Simulation summary

transition state for diffusion of H into the Si-terminated hexagonal MoSi2(10-11) surface, 1.4 H atoms per nm², between the lowest-energy site up to 2.15 Å below the surface and the lowest-energy site 2.15–4.3 Å below it by rev-vdW-DF2 → h_H above the clean-surface top atomic plane -2.83 Å, d_min(H–Si) 1.67 Å, d_min(H–Mo) 1.75 Å, Bader charge on H -0.58 e